{"compound": "In4N3F3", "space_group": "C2", "method": "PBEsol", "volume [Å³/atom]": 14.0}